{"compound": "PdBaO₃", "space_group": "P6₃cm, #185", "method": "r²SCAN", "E_hull [meV/atom]": 0.0, "atomization energy per atom [eV per atom]": 4.60, "theoretical density [g/cm3]": 6.44}
{"compound": "Pd₄Te", "space_group": "P4̄2₁c, #114", "method": "r²SCAN", "shortest Pd–Te distance [angstrom]": 2.60}
{"compound": "Y₃P₂S", "space_group": "Immm, #71", "method": "r²SCAN", "cell volume per atom [Å3/atom]": 22.3}
{"compound": "MoCuO₃F₂", "space_group": "P2₁/m, #11", "method": "r²SCAN", "density of states effective mass for electrons [m0]": 16, "CB effective density of states at 300 K [cm^-3]": 1.7e+21, "gap to the next-higher conduction band in the same spin channel [eV]": 0.00, "mh [m0]": 11, "m*_DOS,h [m0]": 10, "effective density of states in the valence band at 300 K [cm^-3]": 8.3e+20}
{"compound": "PaMnBr₆", "space_group": "R3̄, #148", "method": "r2SCAN+U+rVV10", "Br quadrupolar coupling magnitude [MHz]": 120, "highest nuclear quadrupole resonance frequency of bromine [MHz]": 61.5}
{"compound": "MnBiBa₂S₅", "space_group": "Cmc2₁, #36", "method": "r2SCAN+rVV10 shifted to the HSE06 gap", "index of refraction along a at a wavelength of 589 nm": 2.62, "index of refraction for b-polarized light (589 nm)": 2.46, "refractive index nc at 589 nm": 2.61}
{"compound": "Rb2TeSe2", "space_group": "Imm2", "method": "r2SCAN+rVV10 shifted to the HSE06 gap", "n∞": 2.74, "high-frequency dielectric constant ε∞": 7.51, "refractive index at 589 nm": 3.41, "Δn (long-wavelength limit)": 1.239, "589 nm birefringence": 2.046, "energy at which direct absorption first reaches 1 per micrometre [eV]": 2.19}
{"compound": "Zr3Ni2Rh2As4", "space_group": "Pm", "method": "r²SCAN", "B0 [GPa]": 151}
{"compound": "Li6NBr2Cl", "space_group": "I4/m", "method": "r2SCAN shifted to the HSE06 gap", "energy at which direct absorption first reaches 1 per micrometre [eV]": 3.70, "calculated energy difference ΔE (absorption onset minus band gap) [eV]": 0.21, "energy at which direct absorption first reaches 10 per micrometre [eV]": 4.30, "direct absorption coefficient at 589 nm [per μm]": 0.00, "ideal PCE at 0.5 μm absorber thickness (direct transitions only) [%]": 0.5}
{"compound": "SnNa₄O₄", "space_group": "Cmcm, #63", "method": "HSE06", "calculated band gap [eV]": 3.76}
{"compound": "AlAg₂SrSe₄", "space_group": "I222, #23", "method": "r2SCAN+rVV10", "mean interband ε″ (800–2500 nm)": 5.8}
{"compound": "Cu₃Mn", "space_group": "I4/mmm, #139", "method": "r²SCAN", "magnetization M [μB/atom]": 1.03}